Si, Cu interstitial defect, charge +1 by GGA-PBEsol -> distance from Cu to Si (the 4 nearest Si) 2.43 Å, stretching force constant between Cu and Si (the 4 nearest Si) 3.0 eV/Å², distance from Cu to Si (the 5th to 10th nearest Si) 2.73 Å, stretching force constant between Cu and Si (the 5th to 10th nearest Si) 0.7 eV/Å²